1. twin boundary on the (33-62) plane of WC-type MoP: r2SCAN + Landauer transport (remark: this method missed its lab check on pure metals' clean boundaries) resistance-area product 3.29 fΩ m², average electron reflection coefficient 67.3 %, G/A (Landauer) 0.2043 ×10¹⁵ S/m²
2. zinc blende GeSi, bismuth-on-germanium substitution, ordered structure, +1 charge state, defect concentration 1×10²⁰ cm⁻³, electron-phonon scattering neglected: r2SCAN + T-matrix and Boltzmann transport (remark: this method missed its lab check on dopants that give free carriers; the real, disordered material conducts heat much less well) mean phonon scattering rate at 0.5 THz due solely to defect-induced IFC changes 0.0013 ns⁻¹, mean phonon scattering rate at 1 THz due solely to defect-induced IFC changes 0.022 ns⁻¹, mean phonon scattering rate at 1.5 THz due solely to defect-induced IFC changes 0.15 ns⁻¹, mean phonon scattering rate at 2 THz due solely to defect-induced IFC changes 0.83 ns⁻¹, mean phonon scattering rate at 3 THz due solely to defect-induced IFC changes 27 ns⁻¹, mean phonon scattering rate at 4 THz due solely to defect-induced IFC changes 16 ns⁻¹
3. dissociation of adsorbed CH3Cl into adsorbed CH3 and Cl on Co(0001): harmonic transition-state theory on optB88-vdW//rev-vdW-DF2 (remark: the same calculation in rev-vdW-DF2 missed its lab check on barriers) log10 of the forward rate coefficient in s⁻¹ at 200 °C 9.1, log10 of the forward rate coefficient in s⁻¹ at 300 °C 9.9, log10 of the forward rate coefficient in s⁻¹ at 400 °C 10.5, log10 of the backward rate constant in site⁻¹ s⁻¹ at 300 °C and unit coverages -3.2, log10 of the reactive sticking probability at 300 °C -1.0
4. amorphous In-Ga-Zn oxide (In:Ga:Zn = 2:1:1), O atom (neighbours Ga at 1.88 Å (which has 4 O), Ga at 2.02 Å (5 O), In at 2.15 Å (6 O), In at 2.40 Å (6 O); 2.6 Å from the defect) at an O vacancy (charge +2; the missing O was bonded to 2 Ga and 1 Zn; nearest metals Zn at 2.0 Å, Ga at 2.2 Å, Ga at 2.3 Å, Ga at 2.5 Å and Ga at 3.3 Å): LAK on r2SCAN geometries (remark: such values missed their lab check; a learned potential made the glass; the sign means little, as η is near 1) ¹⁷O quadrupolar coupling constant C_Q -2.63 MHz, quadrupolar asymmetry parameter ηQ 0.93